Calculations on Re (single atom) / free-standing pristine 1L 1H-MoS2 (at the relaxed adatom position) with r²SCAN+rVV10 yield a Bader charge of Re of 0.66 e, a Hirshfeld moment of Re of 1.66 μB, a net spin moment of 3 μB, a shortest Re-S distance of 2.21 Å and a shortest Re-Mo distance of 2.85 Å.